DFT results

Task: estimate the ωB97X-D3(BJ) result for gaseous Sb(NMe2)2⁺ (singlet, cation of: bis(dimethylamido)antimony).
Answer: Sb(center)–N(ligand) distance 1.937 Å and N–Sb–N valence angle 104 degrees